r2SCAN gives the (10$\bar{1}$) surface of double perovskite Ca$_{2}$AlTaO$_{6}$ (top layer 2 O, then O) an occupied surface-state level above the bulk VBM of 0.91 eV and an average surface stress (f$_{xx}$ + f$_{yy}$)/2 (positive in tension) of 2.3 N/m. r2SCAN predicts that the (0001) surface of Ba3CaRu2O9 (P63/mmc) (ending in half a plane of Ca over 3 O) has an occupied surface-state level above the bulk VBM of 0.43 eV and an average surface stress (f$_{xx}$ + f$_{yy}$)/2 (positive in tension) of 0.4 N/m.